{"compound": "SiO2 on strained Si0.5Ge0.5(001), lattice-matched in-plane to Si", "system": "Si dangling bond (backed by two Si and one Ge, a centre of the Pb family) with N in place of the Si near the interface, in the Si0.5Ge0.5, 0.9 Å away from interface 1", "method": "HSE06", "remark": "one site in one model; shallow levels aren't counted", "charge state stable throughout the band gap of Si0.5Ge0.5 [e]": 0.00}